DFT results

We ran BEEF-vdW on Al₈Cu₂Ni₂W₃Ru (space group Fmmm, no. 69) and found that its N(E) within ~0.4 eV of EF is 0.522 states/eV per atom.
When NbPt3 (space group P21/m) is calculated with PBEsol+DMFT, the long-time d-shell moment in the paramagnet (maximum over sites) is 0.079 μ_B, the maximum short-time (τ = 0) d-shell moment is 1.711 μ_B and the quasiparticle mass enhancement 1/Z is 1.050.